Formula	Case	Method	Remark	Local moment on the Hf atom (charge +3, in its PAW sphere) [μB]
α-quartz GeO2	Hf-on-Ge substitution	DFT (r2SCAN)	this charge state isn't settled	-0.04